1. orthorhombic YAlC in Cmcm, hole carriers: HSE06 + SOC Seebeck coefficient at 900 K (doping 1e+18 per cm³) -17 μV/K, Seebeck coefficient at 900 K (doping 1e+19 per cm³) -17 μV/K, Seebeck coefficient at 900 K (doping 1e+20 per cm³) -17 μV/K, Seebeck coefficient at 900 K (doping 1e+21 per cm³) 1 μV/K
2. tetragonal K2HgO2 in I4/mmm, hole carriers: r2SCAN + SOC Seebeck coefficient at 900 K (doping 1e+18 per cm³) 829 μV/K, Seebeck coefficient at 900 K (doping 1e+19 per cm³) 631 μV/K, Seebeck coefficient at 900 K (doping 1e+20 per cm³) 433 μV/K, Seebeck coefficient at 900 K (doping 1e+21 per cm³) 241 μV/K
3. monoclinic AuTeI in P21/c, hole carriers: r2SCAN + SOC (remark: The undoped crystal's own electrons and holes change the coefficient by 10 μV/K or more up to 10¹⁸ per cm³ at 600 K and up to 10¹⁹ at 900 K, and the second set's often at heavier doping and lower temperature too. Those values hang on the gap, and on giving electrons and holes the same relaxation time. r2SCAN usually makes a gap too narrow. HSE06 gives these bands a gap of 1.15 eV) Seebeck coefficient at 900 K (doping 1e+18 per cm³) 11 μV/K, Seebeck coefficient at 900 K (doping 1e+19 per cm³) 444 μV/K, Seebeck coefficient at 900 K (doping 1e+20 per cm³) 338 μV/K, Seebeck coefficient at 900 K (doping 1e+21 per cm³) 154 μV/K
4. monoclinic Ta2PdSe6 in C2/m, hole carriers: r2SCAN + SOC (remark: The undoped crystal's own electrons and holes change the coefficient by 10 μV/K or more up to 10²⁰ per cm³ at 300 K, up to 10²⁰ at 600 K and up to 10²¹ at 900 K, and the second set's often at heavier doping and lower temperature too. Those values, of which some even have their sign reversed, hang on the overlap, and on giving electrons and holes the same relaxation time. r2SCAN can close a real gap. HSE06 gives these bands no gap) Seebeck coefficient at 900 K (doping 1e+18 per cm³) -14 μV/K, Seebeck coefficient at 900 K (doping 1e+19 per cm³) -14 μV/K, Seebeck coefficient at 900 K (doping 1e+20 per cm³) -12 μV/K, Seebeck coefficient at 900 K (doping 1e+21 per cm³) 11 μV/K
5. In2AsP in I-42d, holes: r2SCAN + SOC (remark: The undoped crystal's own electrons and holes change the coefficient by 10 μV/K or more up to 10¹⁸ per cm³ at 600 K and up to 10¹⁹ at 900 K, and the second set's often at heavier doping and lower temperature too. Those values hang on the gap, and on giving electrons and holes the same relaxation time. r2SCAN usually makes a gap too narrow. HSE06 gives these bands a gap of 0.88 eV) Seebeck coefficient at 900 K (doping 1e+18 per cm³) 106 μV/K, Seebeck coefficient at 900 K (doping 1e+19 per cm³) 448 μV/K, Seebeck coefficient at 900 K (doping 1e+20 per cm³) 273 μV/K, Seebeck coefficient at 900 K (doping 1e+21 per cm³) 118 μV/K
6. LaTeCl in P4/nmm, holes: r2SCAN + SOC (remark: The undoped crystal's own electrons and holes change the coefficient by 10 μV/K or more up to 10¹⁹ per cm³ at 900 K, and the second set's often at heavier doping and lower temperature too. Those values hang on the gap, and on giving electrons and holes the same relaxation time. r2SCAN usually makes a gap too narrow. HSE06 gives these bands a gap of 0.89 eV) Seebeck coefficient at 900 K (doping 1e+18 per cm³) 141 μV/K, Seebeck coefficient at 900 K (doping 1e+19 per cm³) 432 μV/K, Seebeck coefficient at 900 K (doping 1e+20 per cm³) 257 μV/K, Seebeck coefficient at 900 K (doping 1e+21 per cm³) 97 μV/K
7. orthorhombic Mg2PN3 in Cmc21, electron carriers: HSE06 + SOC Seebeck coefficient at 900 K (doping 1e+18 per cm³) -588 μV/K, Seebeck coefficient at 900 K (doping 1e+19 per cm³) -394 μV/K, Seebeck coefficient at 900 K (doping 1e+20 per cm³) -231 μV/K, Seebeck coefficient at 900 K (doping 1e+21 per cm³) -125 μV/K
8. Mg2HgCdS4 in I-42m, holes: HSE06 + SOC Seebeck coefficient at 900 K (doping 1e+18 per cm³) 766 μV/K, Seebeck coefficient at 900 K (doping 1e+19 per cm³) 568 μV/K, Seebeck coefficient at 900 K (doping 1e+20 per cm³) 372 μV/K, Seebeck coefficient at 900 K (doping 1e+21 per cm³) 189 μV/K
9. monoclinic Bi3CuS5 in C2/m, electron carriers: r2SCAN + SOC (remark: The undoped crystal's own electrons and holes change the coefficient by 10 μV/K or more up to 10¹⁹ per cm³ at 300 K, up to 10²⁰ at 600 K and up to 10²⁰ at 900 K, and the second set's often at heavier doping and lower temperature too. Those values hang on the gap, and on giving electrons and holes the same relaxation time. r2SCAN usually makes a gap too narrow. HSE06 gives these bands a gap of 0.38 eV) Seebeck coefficient at 900 K (doping 1e+18 per cm³) -4 μV/K, Seebeck coefficient at 900 K (doping 1e+19 per cm³) -13 μV/K, Seebeck coefficient at 900 K (doping 1e+20 per cm³) -77 μV/K, Seebeck coefficient at 900 K (doping 1e+21 per cm³) -65 μV/K
10. Na5P3O10 in C2/c, electrons: r2SCAN + SOC Seebeck coefficient at 900 K (doping 1e+18 per cm³) -550 μV/K, Seebeck coefficient at 900 K (doping 1e+19 per cm³) -353 μV/K, Seebeck coefficient at 900 K (doping 1e+20 per cm³) -167 μV/K
11. tetragonal Cs3GeF7 in P4/mbm, hole carriers: r2SCAN + SOC Seebeck coefficient at 900 K (doping 1e+18 per cm³) 856 μV/K, Seebeck coefficient at 900 K (doping 1e+19 per cm³) 658 μV/K, Seebeck coefficient at 900 K (doping 1e+20 per cm³) 459 μV/K, Seebeck coefficient at 900 K (doping 1e+21 per cm³) 258 μV/K
12. orthorhombic HgBeS2 in Pna21, hole carriers: r2SCAN + SOC Seebeck coefficient at 900 K (doping 1e+18 per cm³) 726 μV/K, Seebeck coefficient at 900 K (doping 1e+19 per cm³) 528 μV/K, Seebeck coefficient at 900 K (doping 1e+20 per cm³) 333 μV/K, Seebeck coefficient at 900 K (doping 1e+21 per cm³) 157 μV/K
13. monoclinic Sr3Al2As4 in C2/c, hole carriers: HSE06 + SOC Seebeck coefficient at 900 K (doping 1e+18 per cm³) 548 μV/K, Seebeck coefficient at 900 K (doping 1e+19 per cm³) 352 μV/K, Seebeck coefficient at 900 K (doping 1e+20 per cm³) 172 μV/K, Seebeck coefficient at 900 K (doping 1e+21 per cm³) 56 μV/K
14. tetragonal Ba3Sc2O6 in I4/mmm, hole carriers: HSE06 + SOC Seebeck coefficient at 900 K (doping 1e+18 per cm³) 750 μV/K, Seebeck coefficient at 900 K (doping 1e+19 per cm³) 552 μV/K, Seebeck coefficient at 900 K (doping 1e+20 per cm³) 356 μV/K, Seebeck coefficient at 900 K (doping 1e+21 per cm³) 175 μV/K
15. orthorhombic Cd2ZnSe3 in Imm2, electron carriers: HSE06 + SOC Seebeck coefficient at 900 K (doping 1e+18 per cm³) -370 μV/K, Seebeck coefficient at 900 K (doping 1e+19 per cm³) -186 μV/K, Seebeck coefficient at 900 K (doping 1e+20 per cm³) -63 μV/K
16. Ruddlesden-Popper Sr2SnO4 in I4/mmm, electrons: HSE06 + SOC Seebeck coefficient at 900 K (doping 1e+18 per cm³) -504 μV/K, Seebeck coefficient at 900 K (doping 1e+19 per cm³) -308 μV/K, Seebeck coefficient at 900 K (doping 1e+20 per cm³) -133 μV/K